{"formula": "amorphous InGaZnO4 of low density (5.24 g/cm³)", "case": "O atom (bonded to 2 In and 1 Ga; 3.54 Å from the defect) at an O vacancy holding two H (charge +2; as one H on metal and a hydroxyl; the missing O was bonded to 2 Ga and 2 Zn; nearest metals Ga at 1.8 Å, Ga at 1.9 Å, Zn at 2.6 Å, Zn at 3.4 Å and Zn at 3.6 Å)", "xc": "r2SCAN meta-GGA", "remark": "not checked against measurements; a learned potential made the glass; includes a lasting rearrangement of the glass; without the cell's charged background, about 0.2 eV higher per unit of positive charge; with the core hole its sign may differ", "initial-state oxygen 1s core-electron binding energy minus its mean value in the film without defects [eV]": 0.23, "change in the atom's initial-state O 1s binding energy on introducing the defect [eV]": -0.03}